SrAu$_{2}$Ga$_{2}$ in No. 129, at 1 GPa | PET-OMat-S (machine-learned potential) | volume per atom 21.9 Å³ per atom